DFT results

| formula | symmetry | system | method | remark | result |
|---|---|---|---|---|---|
| AuCuIn4 | P4/mmm | (101) surface, 11.1 Å film | WC | - | density of states within about 0.2 eV of the Fermi level 0.455 states/eV per atom |
| Al3Cu3Ir2 | No. 156 | - | BEEF-vdW | - | density of states within about 0.2 eV of the Fermi level 0.332 states/eV per atom |
| VNb3 (110) | No. 225 | 6.8 Å film | r2SCAN | - | density of states within about 0.2 eV of the Fermi level 1.381 states/eV per atom |
| CuNi2 (001) | No. 15 | 6.1 Å film | r2SCAN | - | density of states within about 0.2 eV of the Fermi level 1.037 states/eV per atom; spin polarisation near the Fermi level -66.51 %; largest spin moment on one atom 0.816 μB |
| CrCu2Na2Te4 (010) | No. 12 | 5.9 Å film | r2SCAN | - | density of states within about 0.2 eV of the Fermi level 0.159 states/eV per atom; spin polarisation near the Fermi level 98.15 %; largest spin moment on one atom 3.665 μB |
| GaCoIrSc | No. 216 | - | PBEsol | - | density of states within about 0.2 eV of the Fermi level 0.267 states/eV per atom; mean Fermi velocity 3.172 10⁵ m/s; shear modulus (Hill average) 87.23 GPa; Young's modulus (Hill average) 226.7 GPa; elastic constant C11 281.1 GPa; elastic constant C12 142.0 GPa |
| Ni3La2Si2 | - | film, in (001) orientation,, about 12 Å thick (on the ordered crystal's own axes), with Cu for the outermost Ni | optB88-vdW | - | density of states within about 0.2 eV of the Fermi level 0.752 states/eV per atom |
| RbFrO4 | No. 12 | - | PBEsol | - | density of states within about 0.2 eV of the Fermi level 1.838 states/eV per atom; shear modulus (Hill average) 7.92 GPa; Young's modulus (Hill average) 20.93 GPa; Poisson's ratio (Hill average) 0.321; longitudinal speed of sound in a polycrystal 2.468 km/s; transverse speed of sound in a polycrystal 1.266 km/s |
| Ti4GeSi (101) | No. 124 | 3.9 Å film | LDA | - | density of states within about 0.2 eV of the Fermi level 1.509 states/eV per atom |
| Sc2PdCu2 | I4/mmm | (101) surface, 9.6 Å film | r2SCAN | - | density of states within about 0.2 eV of the Fermi level 0.664 states/eV per atom |
| Ag5Cu4 | Fmmm | - | r2SCAN | - | density of states within about 0.2 eV of the Fermi level 0.270 states/eV per atom |
| CoHfSi2 | No. 63 | - | AM05 | - | density of states within about 0.2 eV of the Fermi level 0.398 states/eV per atom |
| SnZr4C2Sb | No. 187 | - | OFR2 | - | density of states within about 0.2 eV of the Fermi level 0.507 states/eV per atom |
| In2Ti3 | - | film, in (10-11) orientation,, about 8 Å thick ({411} on the underlying cubic axes), with Al for the outermost In | r2SCAN | - | density of states within about 0.2 eV of the Fermi level 0.653 states/eV per atom; spin polarisation near the Fermi level -5.45 %; largest spin moment on one atom 0.912 μB |
| Cu5Ni | No. 164 | - | PBEsol | - | density of states within about 0.2 eV of the Fermi level 0.452 states/eV per atom; spin polarisation near the Fermi level -7.32 %; largest spin moment on one atom 0.185 μB |
| CuAgBaSb2 (100) | No. 129 | 4.7 Å film | optB88-vdW | - | density of states within about 0.2 eV of the Fermi level 0.472 states/eV per atom |
| NiAu5 | - | (100) film, about 13 Å thick ({100} on the underlying tetragonal axes) | rev-vdW-DF2 | - | density of states within about 0.2 eV of the Fermi level 0.541 states/eV per atom |
| TaCo2Al | Fm-3m | (110) surface, 6.2 Å film | HSE06 | - | density of states within about 0.2 eV of the Fermi level 0.313 states/eV per atom; spin polarisation near the Fermi level 52.93 %; largest spin moment on one atom 1.549 μB |
| AgCuTeO | P4/nmm | (100) surface, 7.5 Å film | PBEsol | doubtful: this method may have relaxed the cell to another structure than the given one | density of states within about 0.2 eV of the Fermi level 0.567 states/eV per atom |
| ZrIr | Cmcm | (001) surface, 8.6 Å film | LDA | - | density of states within about 0.2 eV of the Fermi level 0.777 states/eV per atom |
| Al2AuCa (001) | No. 63 | 3.5 Å film | HSEsol | - | density of states within about 0.2 eV of the Fermi level 0.626 states/eV per atom |
| NiCo3 | No. 194 | - | PBEsol | - | density of states within about 0.2 eV of the Fermi level 0.665 states/eV per atom; spin polarisation near the Fermi level -51.50 %; largest spin moment on one atom 1.668 μB |
| Ti2ScN2 (100) | No. 71 | 9.3 Å film | PBEsol | - | density of states within about 0.2 eV of the Fermi level 0.761 states/eV per atom |
| Cu5Mo (110) | No. 123 | 9.0 Å film | HSE06 | doubtful | density of states within about 0.2 eV of the Fermi level 0.336 states/eV per atom |
| PdNbSi (10-10) | No. 189 | 9.2 Å film | HSE12s | - | density of states within about 0.2 eV of the Fermi level 0.392 states/eV per atom |
| L12 Ni3Ge (311) | - | 5.3 Å film | r2SCAN | - | density of states within about 0.2 eV of the Fermi level 0.976 states/eV per atom |
| Zr5TiZn6 | Cmmm | (010) surface, 13.8 Å film | BEEF-vdW | - | density of states within about 0.2 eV of the Fermi level 0.727 states/eV per atom |
| AlPtCa (100) | No. 62 | 14.2 Å film | PBEsol | - | density of states within about 0.2 eV of the Fermi level 0.587 states/eV per atom |
| CoZr4 (010) | No. 72 | 12.6 Å film | HSE06 | - | density of states within about 0.2 eV of the Fermi level 0.732 states/eV per atom |
| Rh2Ta (100) | No. 65 | 7.8 Å film | LDA | - | density of states within about 0.2 eV of the Fermi level 0.871 states/eV per atom |
| Co6V7 | - | film, in (10-11) orientation,, about 8 Å thick, with Rh for the outermost Co | BEEF-vdW | doubtful: the cells may differ in a second way, such as a distortion that only some of them made, so their differences needn't come from the stated change | density of states within about 0.2 eV of the Fermi level 1.333 states/eV per atom; spin polarisation near the Fermi level -6.20 %; largest spin moment on one atom 1.304 μB |
| Cu4AuY5 (110) | No. 123 | 9.8 Å film | HSEsol | - | density of states within about 0.2 eV of the Fermi level 0.721 states/eV per atom |